[PBEsol+DMFT] GaP, vanadium substituting for Ga, 1 in 27: max. long-lived d moment (PM state) = 2.140 μB, largest instantaneous d-electron local moment = 2.507 μB
[r²SCAN+rVV10] B₆Ba₂O₁₂Pb (R3̄), Rb substituting for Ba (RbBa), 1 in 4: total spin moment m_s of the cell = 1 μB, largest on-site spin moment = 0.220 μB
[MACE-MPA-0 (machine-learned potential)] RhTa₃ (Pm3̄n), neutral vacant Rh site (VRh), 32-atom cell, Rh-rich: energy of formation = 4.34 eV
[HSE06] CdHg2S3 (Cc): volume per atom = 25.8 Å3/atom
[PET-MAD-S 1.6 (machine-learned potential)] Ca2NF (Fd-3m): formation energy from the elements = -2.28 eV per atom
[HSE06] ordered CsYS₁.₅Te₀.₅ (P3m1): calculated largest spacing between adjacent energy levels near the Fermi level = 1.708 eV, calculated HOMO-LUMO energy gap ΔE_HL = 1.708 eV
[PBEsol] Ta2B (I4/mcm): D(E) averaged from about 0.4 eV below to about 0.4 eV above E_F = 0.438 states/eV per atom
[r2SCAN] TiVSn (I4/mmm): volume per atom = 17.7 Å3/atom
[LDA] Ag₂F₆Mn (C2/m): calculated largest spacing between adjacent energy levels near the Fermi level = 1.277 eV, calculated HOMO-LUMO energy gap ΔE_HL = 1.277 eV
[PBEsol+DMFT] AlBMn (P2/m): max. long-lived d moment (PM state) = 0.307 μB, largest instantaneous d-electron local moment = 1.837 μB, effective mass enhancement = 1.404
[r2SCAN] AlCuNiPt (Pmmm): D(E) averaged from about 0.4 eV below to about 0.4 eV above E_F = 0.302 states/eV per atom
[r2SCAN] Nb4W2C5 (C2), Se substituting for C (site 4 of 5), 1 in 15: ΔE_sub = 3.03 eV
[PBEsol] Hf3CoPt2Ge3 (Amm2): volume per atom = 16.0 Å3/atom
[rVV10] ordered NiTe₀.₅Se₁.₅ (R3̄m): formation energy from the elements = -0.20 eV per atom
[HSE06] Mg₅Pt₄Zn₄ (P1̄), neutral vacant Pt site (VPt), 26-atom cell: D(E) averaged from about 0.4 eV below to about 0.4 eV above E_F = 0.234 states/eV per atom
[r2SCAN] ordered Zn₀.₆₂₅Cd₀.₃₇₅S₀.₂₅Se₀.₅Te₀.₂₅ (Cm): harmonic average of the effective mass of holes over crystal directions = 0.262 m_0, ΔH_mix relative to Cd₄SSe₂Te (Amm2) and Zn₄SSe₂Te (Amm2) = 19.67 meV/atom